Simulation summary

| Crystal | Space group | Theory | Result |
|---|---|---|---|
| TiPbO$_{3}$ | C2/m | r2SCAN+rVV10 | average Bader volume per Pb atom 23.3 Å³; average Bader volume per Ti atom 7.8 Å³; average Bader volume per O atom 15.2 Å³ |
| HgNaAsO$_{4}$ | Cmcm | r2SCAN shifted to the HSE06 gap | threshold energy for direct absorption of 1 per micrometer 3.86 eV; computed optical absorption onset relative to E$_{g}$ 0.91 eV; threshold energy for direct absorption of 10 per micrometer 4.51 eV; linear absorption coefficient (direct transitions, 589 nm) 0.00 per μm; ideal solar cell efficiency for a 0.5 μm thick absorber with direct absorption only 0.3 % |
| Cu5Au2 | C2/m | r²SCAN | reflectivity at 450 nm 54 %; reflectivity at 550 nm 64 %; reflectivity at 633 nm 68 %; reflectivity at 650 nm 70 % |
| La$_{4}$P$_{2}$SeCl | P2/m | r2SCAN+rVV10 | volume 27 A^3/atom |
| Tc$_{3}$Sr$_{4}$O$_{10}$ | I4/mmm | r²SCAN | valence-band separation E$_{v1}$ − E$_{v2}$ within the VBM spin channel 0.04 eV |
| Pt$_{2}$Pd$_{6}$NiCa$_{3}$ | R-3m | r²SCAN | Ni–Pd nearest-neighbor distance 2.57 Å; Pd–Pt nearest-neighbor distance 2.72 Å; Ca–Pd nearest-neighbor distance 3.01 Å; Ca–Pt nearest-neighbor distance 3.10 Å |
| CdSbP | C2 | r2SCAN+rVV10 | incompressibility 42 GPa |
| SnRb$_{4}$SiTe$_{6}$ | P1 | r2SCAN+rVV10 | tellurium 5s occupation number per atom 1.8; Te 5s-band center vs. VBM (occupied states) -10.00 eV; tellurium 5p occupation number per atom 4.7; Te 5p-band center vs. VBM (occupied states) -1.29 eV |